Simulation summary

At the HISS level, a pair made of an O atom occupying an As lattice site and an interstitial H atom in GaAs (total magnetic moment 1 μB for q = +1 and 0 μB for q = 0, metastable configuration at q = 0) (remark: one charge is never the lowest (negative U); it has rearranged away from the named sites; such values missed their lab check) shows a relaxation energy in charge state 0, from the equilibrium geometry of charge state +1 of 0.59 eV.